Q: What does r2SCAN+rVV10//rev-vdW-DF2 give for O2 adsorbed on the Rh(211) surface with 1.7 preadsorbed acetylacetonate ligands per nm² (1.78 nm² cell, acac: acetylacetonate) (remark: the same calculation in rev-vdW-DF2 missed its lab check on clean surfaces; an adsorbed state may be short-lived; the slab's lower magnetic state isn't used)?
A: The E_ads (negative if bound) is -2.19 eV.

Q: What does r2SCAN molecular dynamics give for one impact of a neutral 35 eV Ar atom on rearranged form of amorphous Si3N4 with NH2 and NH (incident along the normal, aimed at a point 0.1 Å from the middle of the widest gap between the top atoms, on a line that passes 1.87 Å from H 2.1 Å below the top and 0.54 Å from N 3.1 Å below the top, slab at 0 K) (remark: not checked against measurements; the total energy wasn't well conserved; the slab is thin for this impact; one trajectory, not a mean; a learned potential made the glass)?
A: The final translational energy E_f of scattered Ar is 2.29 eV and the E_out/Ein for reflected Ar is 6.5 %.

Q: What does HSE06 on r2SCAN+rVV10 geometries give for 1L H-WTe2 on polar 1L Ga2S3 (α-In2Se3 type) (1×1 on 1×1 cells, the polar layer strained to fit, the polar layer's dipole away from H-WTe2, which lies on its sixfold side) (remark: not checked against measurements)?
A: The computed band gap Eg is 0.42 eV.

Task: estimate the RPBE//rev-vdW-DF2 result for AlH(CH3)2* dissociation to Al(CH3)2* and H* on the Al/Rh-terminated RhAl(110) surface at a preadsorbed Al coverage of 15.8 nm⁻² (supercell area of 1.01 nm²) (remark: this method puts whole depositions too far uphill; the surface itself rearranges).
Answer: surface reaction energy ΔE, each adsorbate in its own cell 0.20 eV

Task: estimate the r2SCAN meta-GGA result for Ag on N's site in V2N (P-31m) (the lowest of the inequivalent sites) (remark: not checked against measurements).
Answer: heat of solution of silver (references: bulk Ag, N2) 8.97 eV

Q: What does HSE06 hybrid DFT give for Zn on Bi's site in BiSbTe3 (P2/m) (an ordered alloy, with the pure elements as reservoirs) (remark: an unsure finite-size correction; not checked against measurements)?
A: The ΔHf (EF = E_VBM + Eg/2) is -0.25 eV, the preferred defect charge q with the electron chemical potential at mid-gap is -1 e and the formation energy at the VBM for charge state -1 is 0.07 eV.

Q: What does harmonic transition-state theory on r2SCAN+rVV10//rev-vdW-DF2 give for the reaction Si3H8* → SiH3SiHSiH3* + H* on Si-terminated tetragonal WSi2(112) precovered with 8.0 Cl per nm² (1.24 nm² cell) (remark: the same calculation in rev-vdW-DF2 missed its lab check on clean surfaces' barriers; the layer has a lower arrangement that the search missed; the surface itself rearranges; counts from the reactant's rearranged layer; the top may be too high, as its layer is in a higher form than the reactant's; may include a further rebuilding of the surface)?
A: The log10 of the reactive sticking probability at 300 °C, assuming no blocking by the layer is -16.0.

Task: estimate the r2SCAN+rVV10 result for a single Cu adatom at an A step (with a square microfacet) of Au(111) (remark: this method missed its lab check on barriers).
Answer: upper-terrace diffusion barrier (hopping) 0.104 eV, edge-diffusion activation barrier at the lower step edge (hop mechanism) 0.587 eV, Ea for step descent by hopping (initial state at the upper step edge) 0.409 eV, Schwoebel barrier for hopping over the step edge (descent saddle less terrace saddle) 0.251 eV, downhill exchange barrier at the step, from the upper edge 0.134 eV and Schwoebel barrier for exchange at the step edge (descent saddle less terrace saddle) -0.024 eV

Task: estimate the r2SCAN on r2SCAN+rVV10 geometries result for the reaction Ge-Se + H2S → Ge-SH + H-Se of one molecule with one Ge-Se bond in amorphous GeSe2 (at one 2.36 Å bond picked as typical, with the attacked Ge bonded to 4 Se, and the leaving Se to 2 Ge at an angle of 102° to the bond) (remark: barely checked against measurements; a learned potential made the glass; probably about 0.2 eV too low, to judge by coupled cluster on molecules).
Answer: transition state energy ETS (referenced to the free gas and pristine glass) 1.34 eV and activation energy relative to the molecule's lowest-energy state next to the bond 0.59 eV

Q: What does r2SCAN on r2SCAN+rVV10 geometries give for the reaction Sn-O + CH3OH → Sn-OCH3 + H-O of one molecule with one Sn-O bond in amorphous SnO2 (at one 1.92 Å bond picked for a low transition state, with the attacked Sn bonded to 6 O, and the leaving O to 2 Sn at an angle of 140° to the bond) (remark: the same calculation in r2SCAN+rVV10 missed its lab check on reaction energies; a learned potential made the glass; other bonds change too; the search is unsure in glasses with a metal; the attacked bond doesn't fully break)?
A: The ΔrE relative to the infinitely separated molecule and glass, negative if exoergic is 1.10 eV.

Task: estimate the optB88-vdW//rev-vdW-DF2 result for the reaction Co(acac)2* + H* → Co(acac)* + Hacac* on Co/Si-terminated CoSi2(110) (Hacac: acetylacetone (enol), acac: acetylacetonate) (remark: this method puts whole depositions too far uphill).
Answer: surface reaction energy ΔE, each adsorbate in its own cell -0.95 eV

Q: What does HSE06 on r2SCAN geometries give for In on P's site at the P core of the 90° Shockley partial in cubic InP (indium(III) phosphide) (F-43m) (Burgers vector 1/6⟨112⟩, line along ⟨110⟩, glide plane (111), core structure: glide set, with the double-period reconstruction, one defect per 16.7 Å of line) (remark: not checked against measurements)?
A: The 0/-1 charge-state transition energy in the bulk crystal, away from the dislocation, referenced to the bulk valence band edge is 0.97 eV and the -1/-2 charge-state transition energy in the bulk crystal, away from the dislocation, referenced to the bulk valence band edge is 1.29 eV.

Task: estimate the r2SCAN meta-GGA result for an iron–silicon defect pair (Fe(Ga)–Si(Ga)) in GaN (gallium(III) nitride) (charge-state-specific ground-state geometry) (remark: not checked against measurements).
Answer: lowest principal elastic dipole moment at charge +1 and EF = Ev (positive sign: defect expands the lattice) -7.4 eV, intermediate principal value of the elastic dipole tensor (positive = expansive) for charge state +1, Fermi level at the VBM -4.0 eV and largest eigenvalue of the defect force-dipole tensor at charge +1, with the Fermi level at the valence band edge (positive when the defect expands the lattice) -3.0 eV

Task: estimate the DD-RSH-CAM result for oxygen at an interstitial site in cubic ordered In0.25Al0.75As (P-43m) (chemically ordered alloy).
Answer: distance between O and its nearest neighbor Al in the +2 charge state 1.83 Å, distance between O and its nearest neighbor Al in the 0 charge state 1.67 Å and distance between O and its nearest neighbor Al in the -2 charge state 1.84 Å

Q: What does rev-vdW-DF2//r2SCAN+rVV10 give for the reaction O-H* + SiH2(NEt2)2 → O-SiH2(NEt2)* + HNEt2 (first ligand exchange) on bixbyite In2O3(111) with a bridging hydroxyl coverage of 3.4 OH/nm² (1.78 nm² supercell) (remark: r2SCAN+rVV10 missed its lab check on barriers; no saddle was found; the barrier from the intact adsorbed state is unknown)?
A: The overall activation energy, largest rise from any state to a later one, with desorption included is 0.24 eV.

Task: estimate the LDA on r2SCAN+rVV10 geometries result for a (001)-oriented ferroelectric BaTiO3 film (P4mm) sandwiched between short-circuited VN(001) electrodes (16 cation planes thick, ending in TiO2 below and BaO above, rock-salt VN strained to fit the film, abrupt single-domain model, polarized toward the top interface) (remark: not checked against measurements; carriers spilled into the film in r2SCAN+rVV10, so barriers and fields reflect a pinned band edge, not the interface).
Answer: out-of-plane E-field in the film (negative if depolarizing) 0.3 MV/cm

Q: What does harmonic transition-state theory on rev-vdW-DF2 give for the reaction cyclo[CCHCHCHCH]* → CHCHCHCHC* on Si-terminated hexagonal MoSi2(10-11) (remark: this method missed its lab check on barriers)?
A: The log10 of the rate constant of the forward reaction in s⁻¹ at 200 °C is 0.9, the log10 of the rate constant of the forward reaction in s⁻¹ at 300 °C is 3.0, the log10 of the rate constant of the forward reaction in s⁻¹ at 400 °C is 4.4 and the log10 kb(300 °C) in s⁻¹, backward reaction is 1.1.

Task: estimate the DFT (PBEsol) result for cubic HfN (hafnium mononitride) (Fm-3m) ((110)[1-10] shear loading, all other σij = 0).
Answer: true shear stress τ at γ = 1.4% 3.84 GPa, true shear stress τ at γ = 3.5% 9.32 GPa and true shear stress τ at γ = 7% 17.5 GPa

Task: estimate the LAK on r2SCAN geometries result for an O atom (bonded to 4 In and 1 Ga at 1.95 to 2.56 Å) in amorphous In-Ga oxide (In:Ga = 2:1) (defect-free, quenched sample 8) (remark: such values missed their lab check; a learned potential made the glass).
Answer: C_Q (e²qQ/h) of ¹⁷O 1.69 MHz

Q: What does PBE0-D3(BJ)//ωB97X-D3(BJ) give for the gas-phase reaction of Ir(hfac)(CO) with HI to give IrH(hfac)I(CO) (hfac: hexafluoroacetylacetonate) (remark: the same calculation in ωB97M-V missed its lab check on transition metals' reaction enthalpies)?
A: The enthalpy change of the reaction at 298 K is -237.1 kJ mol⁻¹.

Task: estimate the ωB97X-D3(BJ) result for gaseous Pt(CO)2(NCMe)⁺ (doublet, rearranged, cation of: (acetonitrile)dicarbonylplatinum).
Answer: zero-point energy 1.718 eV

Q: What does r2SCAN with semicore states give for an In atom (bonded to 5 O at 2.08 to 2.20 Å) in In-Ga-Zn oxide (amorphous, 3:2:1 metal atomic ratio) (defect-free, melt-quenched sample 3) (remark: such values missed their lab check, which had only other elements; a learned potential made the glass)?
A: The C_Q(¹¹⁵In) is 249 MHz.

Task: estimate the PBEsol on HSE06 geometries result for a germanium–germanium defect pair (Ge(Zr)–Ge(Zr)) in monoclinic zirconium dioxide (P21/c) (charge +1, spin 1/2, about Ci symmetry, nucleus: Zr with 7 O at 2.04 to 2.29 Å, 4.81 Å from the atom with the most spin, mean of 2 alike) (remark: the isotropic part lacks core polarization).
Answer: ⁹¹Zr dipolar hyperfine term T (A∥ = a_iso + 2T) -0.04 MHz

Task: estimate the optB88-vdW//rev-vdW-DF2 result for the reaction Zr(N(CH3)2)4(g) + 3 Al(C2H5)3(g) → ZrAl3(s) + 4 CH3NCH2(g) + 9 C2H4(g) + 13/2 H2(g) (remark: this method missed its lab check, putting depositions too far uphill).
Answer: ΔE_rxn (electronic) 12.94 eV, reaction Gibbs energy at 200 °C with all gaseous species at partial pressures of 1 bar 1.41 eV, reaction Gibbs energy at 300 °C with all gaseous species at partial pressures of 1 bar -0.60 eV and reaction Gibbs energy at 400 °C with all gaseous species at partial pressures of 1 bar -2.59 eV

Q: What does ωB97M-V//r2SCAN+rVV10 give for the etch step *OH + *OH → *O + H2O(g) (H2O forming from OH and a neighbouring OH; once the site has reacted with 2 HCl) on clean m-WO3(001) (1.08 nm² supercell) (remark: not checked against measurements; other bonds change too; the initial surface may have a lower form)?
A: The reaction energy to separated products at the most favourable site found is 0.65 eV.

Q: What does binary-encounter-Bethe (BEB) theory on G0W0 levels//ωB97X-D3(BJ) give for gaseous CF3CH2 (name: 2,2,2-trifluoroethyl radical) (remark: not checked against measurements)?
A: The Maxwellian electron-impact ionization rate coefficient at Te = 2 eV is 4.3e-17 m³/s, the Maxwellian electron-impact ionization rate coefficient at Te = 3 eV is 4.9e-16 m³/s, the Maxwellian electron-impact ionization rate coefficient at Te = 5 eV is 4.5e-15 m³/s and the Maxwellian electron-impact ionization rate coefficient at Te = 10 eV is 3.3e-14 m³/s.

Q: What does DFT (PBEsol) give for the Sb_3 cluster on H-terminated 4H-SiC(0001) (one H per top-layer Si atom) (best structure from the search, no reaction with the substrate) (remark: the same calculation in r2SCAN+rVV10 missed its lab check)?
A: The energy released per atom on forming the adsorbed cluster from free gas-phase atoms (positive if exothermic) is 2.09 eV.

Task: estimate the r2SCAN+SOC result for D1a WNi4 (remark: not checked against measurements).
Answer: total Fermi surface area, summed over both spins 24.3 Å⁻², average Fermi velocity 2.59 ×10⁵ m/s and density of states at the Fermi level 0.901 states/(eV atom)

Q: What does DFT (PBEsol) give for the band of the O-H stretch of hydrogen-bonded OH bonded to two Al (the higher in wavenumber of 2 such; one mode per cell) at the reacting site after the step O-SiMe3* + AlMe3 → O-AlMe2* + SiMe4 (earlier: SiMe3(NMe2) binds at O-H and loses NMe2 as HNMe2) on hydroxylated α-Al2O3(0001) (15.3 bridging OH/nm²) (1.4 nm² surface cell) (remark: the product may have lower forms)?
A: The average length of the stretching bonds is 0.971 Å.

Task: estimate the detailed balance with unit sticking on rev-vdW-DF2 result for cyclo[CH2CH2CH2CHCH] on the Al/Cu-terminated η2-CuAl(001) surface (b < c < a setting) (remark: this method missed its lab check on binding energies).
Answer: log10(k_des/s⁻¹) at 200 °C 4.3, log10(k_des/s⁻¹) at 300 °C 6.6 and log10(k_des/s⁻¹) at 400 °C 8.2

Task: estimate the r2SCAN meta-GGA result for an extra Rh atom in amorphous Y2Si2O7 (charge +2, mean over cells' lowest sites) (remark: this method missed its lab check; a learned potential made the glass).
Answer: separation of the rhodium atom from its closest neighbor 2.00 Å

Task: estimate the DD-r2SCAN result for a zinc–fluorine defect pair (Zn(Si)–F(i)) in Si (silicon) (charge-state-specific ground-state geometry) (remark: the spin is unsure).
Answer: (+/0) CTL above the VBM 0.03 eV, rate of change with pressure of ET − EV for the (+1/0) level -5 meV/GPa and rate of change with pressure of EC − ET for the (+1/0) level -12 meV/GPa